CaLaAlSiO6 (space group F-43m), (100) surface / r2SCAN meta-GGA (remark: may be polar) / γ_surf 1.71 J/m2